Calculated properties

r2SCAN+rVV10 run on α-quartz SiO2(10-10), vicinal silanol density 7.6 nm⁻², band of the O-H stretch of hydrogen-bonded OH bonded to Si (the higher in wavenumber of 2 such; one mode per cell) at the reacting site after the step O-H* + HfCl4 → O-HfCl3* + HCl, in-plane cell area of 1.3 nm² (remark: the product may have lower forms) finished: average length of the stretching bonds = 0.973 Å, longitudinal Cartesian force constant between the bonded atoms = 43.6 eV/Å², hydrogen-to-oxygen distance in the hydrogen bond = 1.79 Å
r2SCAN+rVV10 run on otherwise H-covered Si(110), band of the Si-H stretch of SiH bonded to three Si (the higher in wavenumber of 2 such; one mode per cell) at the reacting site after the step H2O(g) → OH* + H* (at two bonded surface atoms (bare Si and bare Si)), 1.3 nm² cell (remark: the product may have lower forms) finished: average length of the stretching bonds = 1.496 Å, longitudinal Cartesian force constant between the bonded atoms = 15.8 eV/Å²
rev-vdW-DF2 run on (10-10)-oriented β-Si3N4 with 4.5 NH2 and 4.5 NH surface species per nm², band of the Si-N stretch of NH2 bonded to Hf and Si (mixed with the rock of NH2 bonded to Hf and Si; one mode per cell) at the reacting site after the step N-H* + HfCl4 → N-HfCl3* + HCl, in-plane cell area of 1.3 nm² (remark: the product may have lower forms) finished: average length of the stretching bonds = 1.809 Å